Calculations on Os$_2$YbSi$_2$ (001) (I4/mmm) (top layer Si, then 2 Os) with r2SCAN yield a work function of 4.85 eV. Calculations on RuNiSrO$_6$ (021) (C2) (top layer O, then O and Ni) with r2SCAN+U yield a work function of 5.89 eV. With r2SCAN, we obtain for Ag$_2$Yb (101) (I4/mmm) (top layer a half-occupied layer of Ag, then Ag) a work function of 3.95 eV. Calculations on ordered Sc$_{4.5}$Al$_{1.5}$N (10-10) (P-3m1) (top layer a half-occupied layer of ScAl, then 2 Sc) with r2SCAN yield a work function of 3.51 eV.